First-principles data

Task: estimate the DFT (LDA) result for Li2CdPb (Fm-3m) (remark: doubtful).
Answer: mean Fermi velocity 10.61 10⁵ m/s

Q: What does MACE-MPA-0+D3(BJ) (machine-learned potential) give for monoclinic ordered W0.5Mo0.5S2 (Pm, monoclinic) ((001) plane strained biaxially by +0.75%)?
A: The volume is 18 Å³ per atom.

Q: What does PET-MAD-S 1.6 (machine-learned potential) give for Al4PAs3 (R3m)?
A: The shear modulus (Hill average) is 41.22 GPa, the Young's modulus (Hill average) is 103.5 GPa, the elastic constant C11 is 133.8 GPa, the elastic constant C12 is 43.19 GPa, the elastic constant C13 is 34.35 GPa and the elastic constant C33 is 143.1 GPa.

Task: estimate the DFT-PBE result for orthorhombic AlMo (Cmmm, orthorhombic) (in the TiMo lattice).
Answer: mean Fermi velocity 5.056 10⁵ m/s

Task: estimate the HSE06@PBE result for trigonal Al3P2As (P3m1, trigonal) (under biaxial strain of +2.25% in the (10-10) plane, other dimensions fixed).
Answer: calculated band gap 1.9 eV

Q: What does DFT-PBE give for tetragonal ordered Mg0.5Zn0.5O (P4/mmm, tetragonal) (-1.5% strain applied along the [110] axis)?
A: The volume is 10 Å³ per atom.

Q: What does r2SCAN+D3(BJ) give for trigonal HfSSe (P3m1, trigonal) ((0001) plane strained biaxially by +1.5%)?
A: The hole mass (harmonic mean over directions) is 0.299 m_e, the energy relative to the unstrained cell is 5.095 meV/atom and the mean in-plane stress, positive in tension is 2.346 GPa.

Task: estimate the DFT-HSE06 result for stannite Cu2CdSnTe4 (under 1.5 GPa).
Answer: calculated band gap 0.6 eV

Task: estimate the r2SCAN+rVV10 result for tetragonal HoOs2Ge2 (I4/mmm, tetragonal).
Answer: density of states within about 0.2 eV of the Fermi level 0.972 states/eV per atom, spin polarisation near the Fermi level -38.60 % and largest spin moment on one atom 3.921 μB

Q: What does PET-OMat-S (machine-learned potential) give for orthorhombic TiVGe4 (F222, orthorhombic) (+3% strain applied along the [010] axis)?
A: The volume is 16 Å³ per atom.

Q: What does r2SCAN+D3(BJ)-ATM give for monoclinic Ti3IrSi4 (Pm, monoclinic) (-2.25% strain applied along the [100] axis)?
A: The volume is 14 Å³ per atom.

Q: What does DFT-PBE give for tetragonal Sr2RuNbO6 (P4/mmm, tetragonal) ((001) plane strained biaxially by -4.5%)?
A: The volume is 12 Å³ per atom.

Q: What does EAM (force field) give for tetragonal NiCu (I4_1/amd, tetragonal) ((001) plane strained biaxially by +0.75%)?
A: The energy relative to the unstrained cell is 0.535 meV/atom and the mean in-plane stress, positive in tension is 0.973 GPa.

Q: What does DFT-PBE give for monoclinic ordered Sc0.25In0.25Al0.5N (Pm, monoclinic) (+3.6% strain applied along the [010] axis)?
A: The lattice constant a is 5.141 Å, the lattice constant b is 3.433 Å, the lattice constant c is 5.852 Å, the density is 4.336 g/cm³, the mean distance to the nearest neighbour is 1.960 Å and the shortest distance from N to its first shell of neighbours is 1.890 Å.

Task: estimate the rVV10 result for trigonal TaVSn2S6TeSe (P3m1, trigonal) ((0001) plane strained biaxially by +1.6%).
Answer: strain normal to the (0001) plane -1.174 %

Task: estimate the DFT-PBEsol result for monoclinic ordered Si0.5Sn0.5 (Cm, monoclinic) ((001) plane strained biaxially by +0.75%).
Answer: density of states within about 0.2 eV of the Fermi level 0.074 states/eV per atom, energy relative to the unstrained cell 1.047 meV/atom and mean in-plane stress, positive in tension 0.844 GPa